Computed values

[r2SCAN] CaV2O6 (Pnma): shear modulus μ = 51 GPa, Young's modulus E = 131 GPa
[PBEsol] SrCu2Ga (R-3m): shear modulus μ = 29 GPa, Young's modulus E = 75 GPa
[r2SCAN] PuRuB2 (Pnma, orthorhombic): shear modulus μ = 118 GPa, Young's modulus E = 295 GPa
[r2SCAN] CaLaCoNbO6 (Pc, monoclinic): shear modulus μ = 65 GPa, Young's modulus E = 171 GPa
[r2SCAN] Ba2Sc2O5 (Ima2, orthorhombic): shear modulus μ = 51 GPa, Young's modulus E = 131 GPa
[r²SCAN+rVV10] BaSn2S3 (P21/m, monoclinic): shear modulus μ = 22 GPa, Young's modulus E = 54 GPa
[r2SCAN] ordered Cd0.5Zn0.5Te (I-42d, tetragonal): shear modulus μ = 19 GPa, Young's modulus E = 50 GPa
[r2SCAN] Er3GaS6 (Pnnm): shear modulus μ = 48 GPa, Young's modulus E = 122 GPa